CuGeO2 in P4/nmm; LDA; mean atomic volume: 13 Å³ per atom
Nb₃TaAs₂P₂ in Cm; r²SCAN; mean atomic volume: 17 Å³ per atom
yttrium gallium nitride (YGaN₂) in P4̄m2; PET-OMAD-S (machine-learned potential); mean atomic volume: 14 Å³ per atom
ZrGeSi₂O₈ in Pm; rigid-ion Morse (force field); mean atomic volume: 10 Å³ per atom
strontium calcium titanium oxide (SrCaTi₂O₆) in P4/mmm; PBE+U; mean atomic volume: 12 Å³ per atom
molybdenum zirconium sulfide (MoZrS₄) in Cmmm, at a pressure of 1 GPa; PET-OMAD-S (machine-learned potential); mean atomic volume: 20 Å³ per atom
Ge₉Si₂C₅ in Pm, at a pressure of 12 GPa; PBEsol; mean atomic volume: 13 Å³ per atom
Co2NiSi6 in Cmcm; GFN1-xTB (tight binding); mean atomic volume: 14 Å³ per atom
magnesium bismuth titanium oxide (MgBi₂TiO₆) in R3̄, (0001) biaxial strain, ε = +1%; SevenNet-0 (machine-learned potential); mean atomic volume: 13 Å³ per atom
CuIn5S4Se4 in Cmm2, -4.5% uniaxial strain along [010]; PET-OMat-S+D3(BJ) (machine-learned potential); mean atomic volume: 25 Å³ per atom
ZnMg₃Si₂O₈ in R3̄m, (0001) biaxial strain, ε = +1.6%; SevenNet-0 (machine-learned potential); mean atomic volume: 10 Å³ per atom
VScAs₃I₃ in Pm, (001) biaxial strain, ε = -2.4%; PBE+D3(BJ); mean atomic volume: 27 Å³ per atom
indium gallium arsenide (In₃Ga₂As₅) in R3m, (112̄0) biaxial strain, ε = -0.8%; PET-OMat-S (machine-learned potential); mean atomic volume: 27 Å³ per atom
scandium gallium aluminum nitride (ScGaAl₂N₄) in P3m1; PET-OMat-S (machine-learned potential); mean atomic volume: 12 Å³ per atom
B₈N₇Sb in Fmm2; rev-vdW-DF2; mean atomic volume: 10 Å³ per atom
rubidium gallium copper nitride (RbGaCuN₂) in P4̄m2, uniaxial strain ε = +2% along [001]; PET-OMat-S (machine-learned potential); mean atomic volume: 18 Å³ per atom